Calculated properties

Formula & Space group & System & Method & Density of states within about 0.2 eV of the Fermi level [states/eV per atom] & Mean Fermi velocity [10⁵ m/s] \\
\hline
HfAg & P2₁/m, #11 & - & WC & 1.106 & 2.320 \\
LaYInAl & F4̄3m, #216 & with the lattice vectors of LaYInZn & DFT-r2SCAN & 0.414 & 5.307 \\